Computed values

1. ordered PbS0.8Se0.2 (001) surface (I4/m, tetragonal), 11.9 Å film: SCAN+rVV10 ionization potential 4.7 eV
2. InZn2AgSr (Imm2, orthorhombic): BEEF-vdW density of states within about 0.2 eV of the Fermi level 0.531 states/eV per atom
3. Cu4O3 (I4_1/amd, tetragonal), bromine replacing oxygen (site 1 of 2), 1 in 12: r2SCAN lattice constant a 6.025 Å, lattice constant c 9.931 Å, mean distance from the doped site to its 4 nearest neighbours 2.509 Å, change in volume per atom 8.501 %
4. Al3Cu2Ag3 (P3m1, trigonal): r2SCAN density of states within about 0.4 eV of the Fermi level 0.290 states/eV per atom
5. Zn6Se4TeS (C222, orthorhombic): r2SCAN bulk modulus 65 GPa
6. chromium diboride (CrB2) (P6_3/mmc, hexagonal), neutral chromium-on-boron antisite (site 2 of 3), 48-atom cell, Cr-rich: HSE06 (remark: doubtful: it includes the strain energy of another functional's geometry) formation energy 6.4 eV
7. CrLiBr4 (P2/m, monoclinic), isolated sheet, 3 layers: vdW-DF-C09 electron affinity 5.2 eV
8. indium antimonide (InSb) (P4_2/mnm, tetragonal), (101)-oriented surface, 12.0 Å film: PBEsol+D3(BJ) (remark: doubtful: it includes the strain energy of another functional's geometry) surface energy 0.6 J/m²
9. Y3ZnGa3Ge2 (P-62m), (10-10) surface, 18.3 Å film: r2SCAN mean distance to the nearest neighbour 2.719 Å, distance between the film's outermost nuclei 16.96 Å, shortest distance between two atoms 2.580 Å
10. LiEuH3 (Pm-3m), Cu substituting for Li, 1 in 7: HSE06 density of states within about 0.4 eV of the Fermi level 0.003 states/eV per atom, net spin moment of the cell 49 μB, largest spin moment on one atom 6.867 μB
11. ordered ScSe0.8S0.2 (Immm, orthorhombic): PBEsol bulk modulus 94 GPa
12. PbCaBa (101) surface (P4/nmm, tetragonal), 13.3 Å film: TASK electron affinity 3.2 eV